Computed values

Mo13 W2 in P-1 by r²SCAN → DOS near E<sub>F</sub> (about ±0.4 eV) 0.578 states/eV per atom
Hf<sub>2</sub>TlC MAX phase by rSCAN → DOS near E<sub>F</sub> (about ±0.4 eV) 0.258 states/eV per atom